Calculations on rock-salt ScN in Fm$\bar{3}$m (+3% uniaxial deformation along [001], cell otherwise fixed) with AM05 yield an elastic strain energy of 11.48 meV/atom and a σ$_{uniaxial}$ (tensile > 0) of 10.46 GPa.
Calculations on trigonal SnSi$_{5}$C$_{6}$ in P3m1 (uniaxial strain ∥ [0001]: +2.4%) with MACE-MPA-0+D3(BJ) (machine-learned potential) yield an elastic strain energy of 8.562 meV/atom and a σ$_{uniaxial}$ (tensile > 0) of 10.04 GPa.
Calculations on trigonal ScAl$_{2}$N$_{3}$ in P3m1 ((0001) plane strained biaxially by +2%, remaining dimensions unchanged) with DFT (PBE) yield an elastic strain energy of 11.67 meV/atom and a direction-averaged in-plane stress σ$_{ip}$ (positive for tension) of 7.452 GPa.
Calculations on trigonal Si$_{3}$Ge$_{2}$Sn in P3m1 (uniaxial strain ∥ [1$\bar{1}$00]: +1%) with GFN1-xTB (tight binding) yield an elastic strain energy of 0.676 meV/atom and a σ$_{uniaxial}$ (tensile > 0) of 0.899 GPa.
Calculations on rhombohedral Ba$_{3}$WO$_{6}$ in R$\bar{3}$ (biaxially strained by +0.8% in the (0001) plane) with CHGNet 0.3.0 (machine-learned potential) yield an elastic strain energy of 0.604 meV/atom and a direction-averaged in-plane stress σ$_{ip}$ (positive for tension) of 0.622 GPa.
Calculations on ScInAlN3 in I4mm (+0.5% biaxial strain in the (001) plane) with PET-OMat-S (machine-learned potential) yield an elastic strain energy of 0.486 meV/atom and a direction-averaged in-plane stress σ$_{ip}$ (positive for tension) of 1.377 GPa.
Calculations on tetragonal GeSi$_{9}$ in I$\bar{4}$ (biaxially strained by -0.8% in the (001) plane) with MACE-MPA-0 (machine-learned potential) yield an elastic strain energy of 1.045 meV/atom and a direction-averaged in-plane stress σ$_{ip}$ (positive for tension) of -1.007 GPa.
Calculations on Cu4In3GaO8 in P-3m1 (+0.75% biaxial strain in the (0001) plane) with DFT (PBEsol) yield an elastic strain energy of 0.692 meV/atom and a direction-averaged in-plane stress σ$_{ip}$ (positive for tension) of 1.417 GPa.
Calculations on Ba2ZrTiO6 in Amm2 (+2% biaxial strain in the (001) plane) with rigid-ion Morse (force field) (remark: doubtful) yield an elastic strain energy of 11.03 meV/atom and a direction-averaged in-plane stress σ$_{ip}$ (positive for tension) of 6.206 GPa.
Calculations on monoclinic InGa$_{2}$N$_{3}$ in Cm (uniaxial strain ∥ [010]: -3%) with PET-MAD-S 1.6 (machine-learned potential) yield an elastic strain energy of 8.539 meV/atom and a σ$_{uniaxial}$ (tensile > 0) of -7.378 GPa.
Calculations on wurtzite SiGe in P6$_{3}$mc (uniaxial strain ∥ [0001]: -1.2%) with GFN1-xTB (tight binding) yield an elastic strain energy of 1.426 meV/atom and a σ$_{uniaxial}$ (tensile > 0) of -1.645 GPa.
With GFN1-xTB (tight binding), we obtain for monoclinic In$_{2}$AlGaN$_{4}$ in Cm ((100) plane strained biaxially by +1%, remaining dimensions unchanged) an elastic strain energy of 1.814 meV/atom and a direction-averaged in-plane stress σ$_{ip}$ (positive for tension) of 1.913 GPa.